First-principles data

DFT-r2SCAN run on Al₈ZrHf₃ in P3m1, No. 156 finished: V_zz(Zr) = -1.18 ×10²¹ V/m², asymmetry parameter η of the Zr EFG tensor = 0.00, Zr quadrupolar coupling constant C_Q (absolute value) = 5.01 MHz, maximum zirconium nuclear quadrupole resonance (NQR) frequency = 1.50 MHz
DFT-r2SCAN run on PdZnCsF₅ in Imma, No. 74 finished: V_zz(Cs) = 8.55 ×10²¹ V/m², asymmetry parameter η of the Cs EFG tensor = 0.42, Cs quadrupolar coupling constant C_Q (absolute value) = 0.709 MHz, maximum cesium nuclear quadrupole resonance (NQR) frequency = 0.149 MHz, V_zz(Zn) = -1.85 ×10²¹ V/m², asymmetry parameter η of the Zn EFG tensor = 0.34
DFT-r2SCAN run on MnBi₃S₆ in P2₁/m, No. 11 finished: V_zz(Mn) = -1.16 ×10²¹ V/m², asymmetry parameter η of the Mn EFG tensor = 0.45, Mn quadrupolar coupling constant C_Q (absolute value) = 9.27 MHz, maximum manganese nuclear quadrupole resonance (NQR) frequency = 2.68 MHz
r2SCAN+rVV10 run on C6H2KN3O7 in P21/m finished: V_zz(K) = 1.69 ×10²¹ V/m², asymmetry parameter η of the K EFG tensor = 0.19, K quadrupolar coupling constant C_Q (absolute value) = 2.46 MHz, maximum potassium nuclear quadrupole resonance (NQR) frequency = 1.24 MHz, V_zz(H) = 2.76 ×10²¹ V/m², asymmetry parameter η of the H EFG tensor = 0.01
DFT-r2SCAN run on Al₁₆Fe₃La₄ in P4/mmm, No. 123 finished: V_zz(La) = -1.98 ×10²¹ V/m², asymmetry parameter η of the La EFG tensor = 0.90, La quadrupolar coupling constant C_Q (absolute value) = 9.85 MHz, maximum lanthanum nuclear quadrupole resonance (NQR) frequency = 1.93 MHz
DFT-r2SCAN run on Zn₄Cr in I4/m, No. 87 finished: V_zz(Cr) = -0.70 ×10²¹ V/m², asymmetry parameter η of the Cr EFG tensor = 0.00, Cr quadrupolar coupling constant C_Q (absolute value) = 2.55 MHz, maximum chromium nuclear quadrupole resonance (NQR) frequency = 1.27 MHz, V_zz(Zn) = 1.96 ×10²¹ V/m², asymmetry parameter η of the Zn EFG tensor = 0.67
r2SCAN+rVV10 run on WRbCsS₄ in P2₁/m, No. 11 finished: V_zz(Cs) = 2.36 ×10²¹ V/m², asymmetry parameter η of the Cs EFG tensor = 0.80, Cs quadrupolar coupling constant C_Q (absolute value) = 0.195 MHz, maximum cesium nuclear quadrupole resonance (NQR) frequency = 0.039 MHz, V_zz(Rb) = -2.82 ×10²¹ V/m², asymmetry parameter η of the Rb EFG tensor = 0.96
DFT-r2SCAN run on Cs₃Sn₂S₂O₈Cl₃ in C2/m, No. 12 finished: V_zz(Sn) = -18.5 ×10²¹ V/m², asymmetry parameter η of the Sn EFG tensor = 0.17, V_zz(S) = -3.01 ×10²¹ V/m², asymmetry parameter η of the S EFG tensor = 0.69, S quadrupolar coupling constant C_Q (absolute value) = 5.06 MHz, maximum sulfur nuclear quadrupole resonance (NQR) frequency = 2.72 MHz
DFT-r2SCAN run on GaZnPd₂Sr₂ in Ibam, No. 72 finished: V_zz(Ga) = -1.42 ×10²¹ V/m², asymmetry parameter η of the Ga EFG tensor = 0.24, Ga quadrupolar coupling constant C_Q (absolute value) = 5.88 MHz, maximum gallium nuclear quadrupole resonance (NQR) frequency = 2.97 MHz
DFT-r2SCAN run on beta-hexaboron monoxide finished: V_zz(O) = -14.5 ×10²¹ V/m², asymmetry parameter η of the O EFG tensor = 0.00, O quadrupolar coupling constant C_Q (absolute value) = 8.96 MHz, maximum oxygen nuclear quadrupole resonance (NQR) frequency = 2.69 MHz
DFT-r2SCAN run on AlIrY in Pbcm, No. 57 finished: V_zz(Y) = 7.60 ×10²¹ V/m², asymmetry parameter η of the Y EFG tensor = 0.46, V_zz(Al) = -2.45 ×10²¹ V/m², asymmetry parameter η of the Al EFG tensor = 0.24, Al quadrupolar coupling constant C_Q (absolute value) = 8.69 MHz, maximum aluminum nuclear quadrupole resonance (NQR) frequency = 2.58 MHz
DFT-r2SCAN run on Sn₃Pd₄Si in Pm, No. 6 finished: V_zz(Si) = -2.31 ×10²¹ V/m², asymmetry parameter η of the Si EFG tensor = 0.95